First-principles data

According to DFT-r2SCAN, Rh (Fm-3m) (under a constant hydrostatic pressure of 8 GPa, in tension along [100], other stresses relaxed, stress and strain counted from the hydrostatic state) (remark: run without spin, though a magnetic state lies lower at the highest stress; past the first instability in r2SCAN) has a ΔH at tensile strain ε = 27.5% of 631.2 meV per atom, a ΔH at tensile strain ε = 30% of 708.9 meV per atom, a ΔH at tensile strain ε = 32.5% of 786.5 meV per atom, a ΔH at tensile strain ε = 35% of 863.7 meV per atom, a ΔH at tensile strain ε = 37.5% of 939.8 meV per atom and a ΔH at tensile strain ε = 40% of 1014.3 meV per atom.